[RPBE on rescaled r2SCAN geometries] Ru (elemental ruthenium) [P6_3/mmc, No. 194], freestanding 0.64 nm (0001) film, 3-atomic-layer slab, ordered H adsorption on the top side at a coverage of 7.9 × 10¹⁴ atoms/cm² (remark: this method missed its lab check on elements' work functions): work function (mean of the top and bottom faces) = 4.86 eV
[r2SCAN meta-GGA] θ-CuAl2 (101)[010] STGB containing S substituted for Cu, segregant areal density 1.08 nm^-2 (remark: not checked against measurements; a lower structure of the clean boundary exists): segregation energy from the same sort of site in bulk CuAl2 (negative if bound) (most stable site) = -0.94 eV
[rev-vdW-DF2] As in place of one Pt atom 1.0 Å below the Si-terminated PtSi(011) surface, axes b < a < c, As relaxes off the site: height of As above the clean surface's top atoms = 0.75 Å, displacement of As from the lattice site = 2.00 Å, distance from As to the nearest Si = 2.42 Å, distance from As to the nearest Pt = 2.63 Å, Bader charge of As = -0.26 e, largest displacement of a host atom = 1.14 Å
[ωB97X-D3(BJ)] gas-phase complex formed between HfCl4 and Si(OCH3)(OSiH3)3 before they react to yield Hf(OSi(OSiH3)3)Cl3 and CH3Cl, singlet; second reactant: a molecular model of a methoxy group; surface modeled: silica: Hf-Cl distance (bond that the reaction breaks) = 2.42 Å, Hf-Cl Mayer bond order (bond that the reaction breaks) = 0.95, C-O distance (bond that the reaction breaks) = 1.44 Å, C-O Mayer bond order (bond that the reaction breaks) = 0.82, Hf-O distance (bond that the reaction forms) = 2.29 Å, Hf-O Mayer bond order (bond that the reaction forms) = 0.32
[HSE06 hybrid DFT] hexagonal gallium mononitride, Zn_{i}, q = +2: on-site force constant of Zn (softest direction) = 10.3 eV/Å², on-site force constant of Zn (intermediate direction) = 16.4 eV/Å², on-site force constant of Zn (stiffest direction) = 16.4 eV/Å²
[HSE06 hybrid DFT] baddeleyite-type hafnium(IV) oxide, Cr_{Hf}, charge +2, spin 1, about C1 symmetry, nucleus: O with 1 Cr at 1.65 Å and 2 Hf at 2.30 to 2.81 Å, 1.65 Å from the atom with the most spin (remark: a lower, rearranged state exists): isotropic ¹⁷O hyperfine coupling a = 0.19 MHz, axial ¹⁷O hyperfine coupling b (A∥ = a + 2b) = 6.72 MHz, quadrupole coupling eQVzz/h of ¹⁷O = -1.48 MHz, field-gradient asymmetry η = 0.52, net spin on the atom (in its Voronoi cell) = -0.107 electrons, net s spin on the atom (in its PAW sphere) = -0.001 electrons
[transition-state theory on rev-vdW-DF2//r2SCAN+rVV10 (no better than guessing on published processes)] TiN(100) (bare) versus OH-terminated a-SiO2 at 4.1 per nm², initial uptake of MoCl5 after the inhibitor 1,3-dimethylimidazol-2-ylidene (100 Pa; a full layer wherever it stays), P_prec = 10 Pa (remark: this method missed its lab check on sticking probabilities; first steps on ideal surfaces, not a film's selectivity; one patch of a glass that a learned potential made; the slab has a lower form; this approach missed its lab check on selectivity; uptake on SiO2 may be too low; uptake on TiN(100) may be too high): log10 of the uptake rate on TiN(100) over that on SiO2 (250 °C) = 0.0, log10 of the uptake rate on TiN(100) over that on SiO2 (400 °C) = 2.5, log10 of the uptake rate on TiN(100) over that on SiO2 (550 °C) = 2.8
[r2SCAN+rVV10 on r2SCAN geometries] dimerized Si0.5Ge0.5(100) (2×1) precovered with one H per dimer atom and loaded with an additional 1.6 HCl per nm², recoil ejection of SiH2 from the surface, kick along the outward normal to the group SiH2 as a whole, which has 1 Si-Si and 1 Si-Ge bonds to the surface and whose Si lies 1.87 Å below the highest atom, 1.22 nm² cell at 0 K (remark: not checked against measurements): frozen-atom removal energy (to take neutral SiH2 far away with every atom frozen) = 5.11 eV
[CCSD(T)//ωB97X-D3(BJ)] ion-pair process e⁻ + SiH2(PH3) → [SiH2]⁻ + [PH3]⁺ + e⁻ (gas phase) (remark: not checked against measurements): thermochemical threshold energy at 0 K = 9.68 eV
[DFT-LDA] monoclinic (P21/c) HfO2 with V on 12.5% of the cation sites and compensating vacancies on 3.12% of the cation sites, stress-free, one quasi-random Hf27V4O64 cell (remark: not checked against measurements): shortest edge of the pseudocubic cell = 5.013 Å, middle edge of the pseudocubic cell = 5.082 Å, longest edge of the pseudocubic cell = 5.247 Å
[ωB97M-V//ωB97X-D3(BJ)] HfFCl3 → HfCl3 + F (gas phase) (remark: not checked against measurements): bond dissociation energy at 0 K = 6.85 eV
[ωB97M-V//ωB97X-D3(BJ)] gaseous Rh(CO)(NMe3), name: carbonyl(trimethylamine)rhodium (remark: not checked against measurements): adiabatic electron affinity = 0.48 eV
[optB88-vdW//rev-vdW-DF2] Al(CH3)2F on the Al/Rh-terminated (110) surface of RhAl (remark: the same calculation in rev-vdW-DF2 missed its lab check on binding energies): harmonic free energy of adsorption at 10 Pa (200 °C) = -0.26 eV, harmonic free energy of adsorption at 10 Pa (300 °C) = 0.03 eV, harmonic free energy of adsorption at 10 Pa (400 °C) = 0.31 eV
[r2SCAN meta-GGA] amorphous In-Zn oxide (In:Zn = 1:5), Zn atom (with a share of the trapped electrons; neighbours O at 1.95, 1.99 and 2.02 Å; nearest metal Zn at 2.44 Å; 3.89 Å from the defect) at an O vacancy holding one H (charge -1; as H on metal; the missing O was bonded to 4 Zn; nearest metals Zn at 1.8 Å, Zn at 1.9 Å, Zn at 2.1 Å, Zn at 2.7 Å and Zn at 3.1 Å) (remark: a learned potential made the glass; it may ionize in a larger cell; metals trap two of the electrons, and in HSE06 such forms are almost never as stable as charge +1): gain of s electrons in the atom's sphere (relative to the same atom without the defect) = 0.05
[r2SCAN meta-GGA] Ir on Zr's site in amorphous Ni50Zr50, mean over sites (remark: this method missed its lab check; a learned potential made the glass; some hops differ from the host atom's; only 1 site gave a value; sites were chosen for an easy hop of the host's atom): activation energy of the vacancy hop relative to Zr's own (barrier difference less binding) = 0.87 eV
[PBEsol on HSE06 geometries] elemental silicon-I, Fe_{i}, charge 0, spin 1, about Td symmetry, nucleus: Si with 4 Si at 2.34 to 2.36 Å, 4.74 Å from the atom with the most spin, mean of 4 alike (remark: the isotropic part lacks core polarization): isotropic ²⁹Si hyperfine coupling a = 4.00 MHz, axial ²⁹Si hyperfine coupling b (A∥ = a + 2b) = -0.42 MHz